CrSSe [P3m1], +0.5% biaxial strain in the (0001) plane by rev-vdW-DF2 -> lattice strain perpendicular to the (0001) planes -0.486 %
trigonal Se, +2.4% biaxial strain in the (0001) plane by PBE+D3(BJ) -> lattice strain perpendicular to the (0001) planes -1.239 %
211 MAX phase V2AlC, +2% biaxial strain in the (0001) plane by r²SCAN -> lattice strain perpendicular to the (0001) planes -1.271 %
MgZn3O4 [P3m1], -1.6% biaxial strain in the (0001) plane by r²SCAN -> lattice strain perpendicular to the (0001) planes 1.588 %
Ga2NP [P3m1], -3.6% biaxial strain in the (0001) plane by GGA-PBEsol -> lattice strain perpendicular to the (0001) planes 1.804 %
B2NP [R3m], -1.6% biaxial strain in the (0001) plane by LDA -> lattice strain perpendicular to the (0001) planes 0.465 %
TiSnS3Te [P3m1], +1% biaxial strain in the (0001) plane by PBE+D3(BJ) -> lattice strain perpendicular to the (0001) planes -0.622 %
GeSSe [P3m1], -0.8% biaxial strain in the (0001) plane by PBE+D3(BJ) -> lattice strain perpendicular to the (0001) planes 0.684 %
beta-Ge3N4, -3.6% biaxial strain in the (0001) plane by GGA-PBEsol -> lattice strain perpendicular to the (0001) planes 2.027 %
Li16TaNbP8O [R3], +1% biaxial strain in the (0001) plane by GGA-PBEsol -> lattice strain perpendicular to the (0001) planes -0.630 %
Pt2TlS3 [P-3m1], +1.5% biaxial strain in the (0001) plane by GGA-PBE -> lattice strain perpendicular to the (0001) planes -2.208 %
MoVTe4 [P-6m2], +1.5% biaxial strain in the (0001) plane by rev-vdW-DF2 -> lattice strain perpendicular to the (0001) planes -1.270 %
TaW2N3 [P-6m2], -2% biaxial strain in the (0001) plane by GGA-PBE -> lattice strain perpendicular to the (0001) planes 1.293 %
MoP [P-6m2], -1% biaxial strain in the (0001) plane by GGA-PBEsol -> lattice strain perpendicular to the (0001) planes 0.639 %
CuPt-ordered InGaAs2 [R3m], +1.2% biaxial strain in the (0001) plane by GGA-PBEsol -> lattice strain perpendicular to the (0001) planes -0.699 %
w-AlN, -0.75% biaxial strain in the (0001) plane by GGA-PBEsol -> lattice strain perpendicular to the (0001) planes 0.443 %